Calculated properties

The removal of one surface atom as H2S(g) on 2D MoS2 (one monolayer thick) after uptake of 5.7 H atoms per nm² (A = 1.40 nm² per surface cell) was studied in RPBE//r2SCAN+rVV10 (remark: not checked against measurements; an upper bound; this coverage is unstable against its neighbours, or a lower structure was missed), where its minimum removal energy over the sites sampled, any ligands coming from the surface equals -2.59 eV. Within ωB97X-D3(BJ), gaseous BH3(NCMe)⁺ (doublet, cation of: (acetonitrile)trihydridoboron) is found to have a widest angle at boron between B–H and B–N bonds of 122 degrees. Within HSE06 (partly with r2SCAN force constants) + T-matrix and Boltzmann transport, a vacant Al lattice site in AlSb (charge state -3, free-carrier scattering neglected) (remark: the same calculation in r2SCAN missed its lab check on dopants that give free carriers; the defect's scattering is probably a little low; the change in the bonds probably reaches beyond the atoms calculated; from a small supercell, whose images affect the defect strongly; a lower structure may have been missed; this charge state may not be the stable one) is found to have a lattice contribution to the thermal conductivity at 300 K with 1 × 10¹⁷ defects per cm³ of 68.0 W/mK, a κ_lat(300 K) at a defect concentration of 1×10¹⁸ cm⁻³ of 63.8 W/mK, a κ_lat(300 K) at a defect concentration of 1×10¹⁹ cm⁻³ of 45.1 W/mK, a κ_latt(300 K) at a defect concentration of 1×10²⁰ cm⁻³ of 18.7 W/mK and a lattice thermal conductivity (LTC) with 1 × 10^21 defects/cm^3 at T = 300 K of 6.27 W/mK. The etch step (*O)2SiF2 + HBr(g) → (*O)SiBrF2 + *OH (HBr breaking the Si-O back bond; once the site has reacted with 1 HF) on low-cristobalite SiO2(101) carrying 4.9 single silanol (≡Si–OH) sites per nm² (1.63 nm² slab model) was studied in transition-state theory on HSE06-D3(BJ)//r2SCAN+rVV10 with a CCSD(T) cluster correction (remark: r2SCAN+rVV10 missed its lab check on barriers), where its base-10 logarithm of the reaction rate in s⁻¹ per unoccupied site, starting from the gaseous reactant at 1 Torr and 25 °C equals -21.3, its base-10 logarithm of the reaction rate in s⁻¹ per unoccupied site, starting from the gaseous reactant at 1 Torr and 250 °C equals -11.4, its base-10 logarithm of the reaction rate in s⁻¹ per unoccupied site, starting from the gaseous reactant at 1 Torr and 600 °C equals -6.0, its log10 of the rate constant in s⁻¹ for passage from the adsorbed state through the TS at 25 °C equals -17.8, its log10 of the rate constant in s⁻¹ for passage from the adsorbed state through the TS at 250 °C equals -5.0 and its log10 of the rate constant in s⁻¹ for passage from the adsorbed state through the TS at 600 °C equals 1.7. Within r2SCAN-D4/SMD//B3LYP-D4, the reaction H2O + Y(OH)2(OSi(OH)3)(H2O) → Si(OH)4 + Y(OH)3(H2O) in water (1 molar in pure water, molecules treated as undissociated, explicit solvent omitted) (remark: checked against only a few measurements) is found to have a Δ_rG(25 °C) of 26.9 kJ/mol. Within ωB97X-D3(BJ), gaseous ZrCl3(NEt2)⁻ (doublet, anion of: trichloro(diethylamido)zirconium) is found to have a zero-point energy E_ZP of 3.849 eV. Within binary-encounter-Bethe (BEB) theory on Hartree-Fock orbitals with an ωB97M-V threshold, gaseous SnClBr3 (name: tribromochlorotin) (remark: not checked against measurements) is found to have a total electron ionization cross section at 12 eV of 0.127 Å², a total electron ionization cross section at 15 eV of 2.51 Å², a total electron ionization cross section at 20 eV of 7.17 Å², a total electron ionization cross section at 30 eV of 12.8 Å², a total electron ionization cross section at 50 eV of 16.8 Å² and a total electron ionization cross section at 70 eV of 17.1 Å². Si–C bond oxidation by H2SO5 in aqueous solution for the Si(OSiH3)3-CH3 cluster model of low-k organosilicate glass (3 additional explicit water molecules, 1 M preassociated etchant, stepwise oxidation) was studied in PBE0-D3(BJ)/SMD//B3LYP-D4 (remark: this method missed its lab check), where its Δ‡G at 25 °C (greatest increase from the reactants or any preceding local minimum) equals 155.0 kJ/mol and its common logarithm of the transition-state theory (TST) rate per bond per second with 1 molar pre-associated etchant at 25 °C equals -14.4. The reaction O-H* + Hf(OtBu)4 → O-Hf(OtBu)3* + tBuOH (Hf(OtBu)4 = tetrakis(tert-butoxo)hafnium) at a full inhibitor layer of butanethiol (bound by BuSH + OH* → C4H9S* + H2O; 3.3 per nm²), less one molecule per cell, on amorphous HfO2 with 6.7 OH per 100 Å² of surface (1.19 nm² slab cell, gas phase at 10 Pa) was studied in transition-state theory on optB88-vdW//r2SCAN+rVV10 (remark: not checked against measurements; an unconfirmed saddle; crowded by its periodic images; one patch of a glass that a learned potential made; the separated products may be too high; with estimated vibrations), where its log10 of the net turnover frequency in s⁻¹ at 150 °C, neglecting competing reactions equals 4.1, its log10 of the net turnover frequency in s⁻¹ at 250 °C, neglecting competing reactions equals 3.2 and its log10 of the net turnover frequency in s⁻¹ at 350 °C, neglecting competing reactions equals 1.7. Within harmonic transition-state theory on optB88-vdW//rev-vdW-DF2, SiCl4(ads) → SiCl3(ads) + Cl(ads) on the W(110) surface (remark: the same calculation in rev-vdW-DF2 missed its lab check on barriers; the saddle is mainly another motion than the bond's breaking) is found to have a decadic logarithm of the forward rate coefficient in s⁻¹ at 200 °C of 11.3, a decadic logarithm of the forward rate coefficient in s⁻¹ at 300 °C of 11.5, a decadic logarithm of the forward rate coefficient in s⁻¹ at 400 °C of 11.6, a log10(k_rev/s⁻¹) at 300 °C, per site at unit coverages of -10.8 and a log10 of the reactive uptake coefficient per gas-surface collision at T = 300 °C of -0.1. An O atom (bonded to 2 In, 1 Ga and 1 Zn; 3.20 Å from the defect) at an O vacancy holding one H (charge -1; as H on metal; the missing O was bonded to 2 In and 2 Zn; nearest metals In at 1.7 Å, Zn at 1.9 Å, Zn at 2.0 Å, Zn at 2.6 Å and Zn at 3.3 Å) in amorphous In-Ga-Zn oxide (In:Ga:Zn = 1:1:2) was studied in r2SCAN (remark: not checked against measurements; a learned potential made the glass; it may ionize in a larger cell; metals trap two of the electrons, and in HSE06 such forms are almost never as stable as charge +1; includes a lasting rearrangement of the glass; without the cell's charged background, about 0.2 eV higher per unit of positive charge; with the core hole its sign may differ), where its initial-state oxygen 1s core-electron binding energy minus its mean value in the film without defects equals 0.22 eV and its change in the atom's initial-state O 1s binding energy on introducing the defect equals -0.61 eV. H overlayer of adatoms on Si-terminated TaSi2(10-12) (lateral cell area: 1.53 nm²) was studied in rev-vdW-DF2, where its eΦ at an adsorbate coverage of 7.9 per nm² equals 4.56 eV, its average net Bader charge on each adsorbate at 7.9 nm^-2 equals -0.58 e, its eΦ at an adsorbate coverage of 9.8 per nm² equals 4.63 eV, its average net Bader charge on each adsorbate at 9.8 nm^-2 equals -0.57 e, its eΦ at an adsorbate coverage of 13.8 per nm² equals 4.70 eV and its average net Bader charge on each adsorbate at 13.8 nm^-2 equals -0.56 e. Within PBE0-D3(BJ)//ωB97X-D3(BJ), gaseous BCl(PH3) (name: chloro(phosphine)boron) (remark: not checked against measurements; a ground state's spin is unsure; the neutral has a lower form) is found to have an ionisation energy (vertical) of 8.81 eV, an ionization energy (adiabatic) of 6.68 eV and an AEA (anion rearranges) of 3.36 eV. Within r2SCAN ΔSCF on HSE06 geometries, an O atom (bonded to 2 Zr at 2.05 to 2.18 Å and 1 Hf at 2.06 Å; 2.5 Å from the defect's centre; 2.9 Å into the orthorhombic Hf0.5Zr0.5O2 from the interface) at an O vacancy (charge -2; 1.8 Å into the orthorhombic Hf0.5Zr0.5O2 from the interface) in a stack of orthorhombic Hf0.5Zr0.5O2(100) on amorphous SiO2 (remark: atoms' shifts narrowly missed their lab check; one small model of the interface; the alloy is an ordered stand-in) is found to have a core-level O 1s binding-energy shift (relative to the mean line inside the orthorhombic Hf0.5Zr0.5O2 without the defect) of -0.68 eV. An N atom (bonded to 2 C, and to Ru of the surface) of intact adsorbed imidazole on O-precovered Ru(0001) (0.25 ML, hcp sites, 2×2) (adsorbate coverage of 0.99 per nm²) was studied in r2SCAN+rVV10, where its minimum bond distance r_min(N–C) equals 1.33 Å, its longest N–C bond length equals 1.38 Å, its N–Ru bond length to the surface equals 2.17 Å and its perpendicular height above the outermost heavy atom of the adsorbate-free substrate equals 1.0 Å. Within HSE06 on r2SCAN geometries, a Ga atom (neighbours O at 1.85, 1.85, 1.89 and 2.19 Å; H at 1.69 Å; nearest metal Ga at 2.96 Å; 1.69 Å from the defect) at an O vacancy holding one H (charge 0; as H on metal; the missing O was bonded to 3 Ga; nearest metals Ga at 1.9 Å, Ga at 1.9 Å, Ga at 2.0 Å, Ga at 3.1 Å and Ga at 3.6 Å) in amorphous In-Ga-O with In:Ga = 1:5 (remark: a learned potential made the glass; this form is never the stable one in HSE06) is found to have a s-channel spin population in the atom's projector augmented-wave sphere of 0.008 electrons, a p component of the local spin magnetization in the PAW sphere of 0.010 electrons and a d component of the site-projected spin magnetisation (PAW sphere) of 0.004 electrons. the first transition state in the aqueous cleavage of the Si-O bond of SiH2(OH)-OSiH3 (a cluster model of hydrogen silsesquioxane) by water (helped by H3PO4) (3 further explicit waters, etchant at 1 mol/L, associative path; at this point: Si-O forms) was studied in ωB97M-V/SMD//B3LYP-D4, where its Wiberg bond order (WBO) of the silicon–oxygen bond to the leaving group equals 0.65, its intrinsic atomic orbital partial charge on the central silicon atom equals 1.35 e, its leaving O atom charge (IAO) equals -1.01 e and its Wiberg index for the partially formed Si-O bond equals 0.17. Substitutional O on the As site (O_As) in InAs (charge state +1, free-carrier scattering neglected, defect concentration 1 × 10²⁰ cm⁻³) was studied in HSE06 (partly with r2SCAN force constants) + T-matrix and Boltzmann transport (remark: the same calculation in r2SCAN missed its lab check on dopants that give free carriers; the defect's scattering is probably a little low), where its κ_L (300 K, defect IFC perturbation only) equals 9.68 W/mK. Within RPBE//rev-vdW-DF2, the reaction 1.321 NbSi2(s) + NbBr5(g) → 0.4643 Nb5Si3(s) + 5/4 SiBr4(g) (remark: this method missed its lab check, putting depositions too far uphill) is found to have a ΔE_rxn (electronic) of -0.28 eV, a Gibbs free energy of reaction at 200 °C and 1 bar partial pressure of each gas of -0.39 eV, a Gibbs free energy of reaction at 300 °C and 1 bar partial pressure of each gas of -0.41 eV and a Gibbs free energy of reaction at 400 °C and 1 bar partial pressure of each gas of -0.43 eV. the Al vacancy on Al-terminated A15 Mo3Al(110) (ideal surface with the energetically preferred termination) was studied in PBEsol (remark: not checked against measurements; this ideal face wouldn't be stable in equilibrium), where its effective formation energy at 300 °C relative to the stoichiometric bulk crystal equals 1.42 eV. Within r2SCAN, Si_i migration in Ta2C (No. 164) (remark: not checked against measurements) is found to have a diffusion barrier along [001] of 3.50 eV, an upper bound on the 3D migration barrier of 3.51 eV, a solution energy at the highest saddle point, relative to bulk Si of 7.54 eV, a true interstitial energy above the ground-state configuration on a host lattice site of 0.18 eV and an interstitial migration energy E_m along a path that never takes a substitutional site of 3.34 eV. Within rev-vdW-DF2, the reaction Si2H6* → SiH3SiH2* + H* on Ir(111) precovered with 13.6 F per nm² (1.03 nm² cell) (remark: not checked against measurements; an adsorbed state may be short-lived; it may split as it lands) is found to have a Δ_rE for separately adsorbed species of -0.14 eV. Within r2SCAN+rVV10, a C atom (bonded to O and Ru, and to 3 Mo of the surface) of intact adsorbed RuCpEt(CO)2 on adsorbate-free Mo(110) (adsorbate coverage of 0.89 per nm²) is found to have a r(C-O) of 1.34 Å, a r(C-Ru) of 2.05 Å, a distance from C to the nearest surface Mo atom of 2.05 Å, a longest C–Mo bond length to the surface of 2.38 Å and a perpendicular height above the outermost heavy atom of the adsorbate-free substrate of 1.4 Å. the O-site N dopant in amorphous InGaZnO (In/Ga/Zn = 5/1/6) (O site with Ga, Zn and In neighbors at 1.83, 1.90 and 2.20 Å in the pristine host, Fermi level at the CBM, relative to ½N2 and ½O2) was studied in DD-PBE0 (remark: a learned potential made the glass; not checked against measurements, and a related check on crystals missed; one site in one model), where its energy of formation for charge state +1 equals 4.72 eV and its energy of formation for charge state -1 equals 4.09 eV.